First-principles data

Calculations on cubic SrF2 (Fm-3m) with r2SCAN meta-GGA yield an RMS displacement per Cartesian direction of F atoms at 0 K of 6.3 pm, an RMS displacement per Cartesian direction of F atoms at 300 K of 10.0 pm, an RMS displacement per Cartesian direction of Sr atoms at 0 K of 3.9 pm and an RMS displacement per Cartesian direction of Sr atoms at 300 K of 8.2 pm. Calculations on PbSbO2I (Cmcm) with r2SCAN meta-GGA yield an RMS displacement per Cartesian direction of O atoms at 0 K of 6.2 pm, an RMS displacement per Cartesian direction of O atoms at 300 K of 11.0 pm, an RMS displacement per Cartesian direction of Sb atoms at 0 K of 3.6 pm, an RMS displacement per Cartesian direction of Sb atoms at 300 K of 9.4 pm, an RMS displacement per Cartesian direction of I atoms at 0 K of 4.5 pm and an RMS displacement per Cartesian direction of I atoms at 300 K of 12.4 pm. With r2SCAN meta-GGA, we obtain for BCuS<sub>2</sub> (#122) an RMS displacement per Cartesian direction of B atoms at 0 K of 5.7 pm, an RMS displacement per Cartesian direction of B atoms at 300 K of 7.5 pm, an RMS displacement per Cartesian direction of S atoms at 0 K of 4.4 pm, an RMS displacement per Cartesian direction of S atoms at 300 K of 6.8 pm, an RMS displacement per Cartesian direction of Cu atoms at 0 K of 4.7 pm and an RMS displacement per Cartesian direction of Cu atoms at 300 K of 9.4 pm. With r2SCAN meta-GGA, we obtain for delafossite CuInO<sub>2</sub> (#166) an RMS displacement per Cartesian direction of O atoms at 0 K of 5.3 pm, an RMS displacement per Cartesian direction of O atoms at 300 K of 8.5 pm, an RMS displacement per Cartesian direction of Cu atoms at 0 K of 5.0 pm, an RMS displacement per Cartesian direction of Cu atoms at 300 K of 11.7 pm, an RMS displacement per Cartesian direction of In atoms at 0 K of 3.4 pm and an RMS displacement per Cartesian direction of In atoms at 300 K of 8.0 pm. With r2SCAN meta-GGA, we obtain for ordered In<sub>0.5</sub>Al<sub>0.5</sub>Sb (#122) an RMS displacement per Cartesian direction of Al atoms at 0 K of 5.5 pm, an RMS displacement per Cartesian direction of Al atoms at 300 K of 10.9 pm, an RMS displacement per Cartesian direction of In atoms at 0 K of 4.3 pm, an RMS displacement per Cartesian direction of In atoms at 300 K of 11.8 pm, an RMS displacement per Cartesian direction of Sb atoms at 0 K of 4.0 pm and an RMS displacement per Cartesian direction of Sb atoms at 300 K of 10.5 pm. With r2SCAN meta-GGA, we obtain for majindeite (Mg<sub>2</sub>Mo<sub>3</sub>O<sub>8</sub>) an RMS displacement per Cartesian direction of O atoms at 0 K of 5.1 pm, an RMS displacement per Cartesian direction of O atoms at 300 K of 6.8 pm, an RMS displacement per Cartesian direction of Mg atoms at 0 K of 4.8 pm, an RMS displacement per Cartesian direction of Mg atoms at 300 K of 6.8 pm, an RMS displacement per Cartesian direction of Mo atoms at 0 K of 2.9 pm and an RMS displacement per Cartesian direction of Mo atoms at 300 K of 5.2 pm. With r2SCAN meta-GGA, we obtain for SrAl4O7 (C2/c) an RMS displacement per Cartesian direction of O atoms at 0 K of 5.6 pm, an RMS displacement per Cartesian direction of O atoms at 300 K of 8.6 pm, an RMS displacement per Cartesian direction of Al atoms at 0 K of 4.3 pm, an RMS displacement per Cartesian direction of Al atoms at 300 K of 6.9 pm, an RMS displacement per Cartesian direction of Sr atoms at 0 K of 4.1 pm and an RMS displacement per Cartesian direction of Sr atoms at 300 K of 8.4 pm. With r2SCAN meta-GGA, we obtain for 3R-S<sub>2</sub>W (#160) an RMS displacement per Cartesian direction of S atoms at 0 K of 4.3 pm, an RMS displacement per Cartesian direction of S atoms at 300 K of 7.2 pm, an RMS displacement per Cartesian direction of W atoms at 0 K of 2.7 pm and an RMS displacement per Cartesian direction of W atoms at 300 K of 6.1 pm. With r2SCAN meta-GGA, we obtain for CdHg<sub>2</sub>MgSe<sub>4</sub> (#121) an RMS displacement per Cartesian direction of Hg atoms at 0 K of 4.9 pm and an RMS displacement per Cartesian direction of Hg atoms at 300 K of 19.5 pm. Calculations on Cu2CdGeS4 (I-42m) with r2SCAN meta-GGA yield an RMS displacement per Cartesian direction of S atoms at 0 K of 5.0 pm, an RMS displacement per Cartesian direction of S atoms at 300 K of 9.7 pm, an RMS displacement per Cartesian direction of Cu atoms at 0 K of 5.4 pm, an RMS displacement per Cartesian direction of Cu atoms at 300 K of 12.8 pm, an RMS displacement per Cartesian direction of Ge atoms at 0 K of 4.1 pm and an RMS displacement per Cartesian direction of Ge atoms at 300 K of 8.7 pm. With r2SCAN meta-GGA, we obtain for LiO<sub>6</sub>Sr<sub>3</sub>Ta (#167) an RMS displacement per Cartesian direction of Li atoms at 0 K of 11.8 pm, an RMS displacement per Cartesian direction of Li atoms at 300 K of 22.1 pm, an RMS displacement per Cartesian direction of O atoms at 0 K of 6.3 pm, an RMS displacement per Cartesian direction of O atoms at 300 K of 10.5 pm, an RMS displacement per Cartesian direction of Sr atoms at 0 K of 3.9 pm and an RMS displacement per Cartesian direction of Sr atoms at 300 K of 7.9 pm. With r2SCAN meta-GGA, we obtain for Cd<sub>2</sub>CuGaSe<sub>4</sub> (#121) an RMS displacement per Cartesian direction of Cu atoms at 0 K of 5.6 pm, an RMS displacement per Cartesian direction of Cu atoms at 300 K of 14.3 pm, an RMS displacement per Cartesian direction of Ga atoms at 0 K of 4.5 pm, an RMS displacement per Cartesian direction of Ga atoms at 300 K of 10.8 pm, an RMS displacement per Cartesian direction of Se atoms at 0 K of 4.4 pm and an RMS displacement per Cartesian direction of Se atoms at 300 K of 11.0 pm.